32-micron film of diamond-structure carbon containing 2 × 10¹⁵ dopants per cm³; Quantum ESPRESSO (PBE) (remark: an upper limit); log₁₀ J$_{tun}$ at breakdown -20 A/cm²